crystal	symmetry	case	theory	surface energy [J/m2]
Mn6Fe7	C2/m	(203) slab	r2SCAN	2.18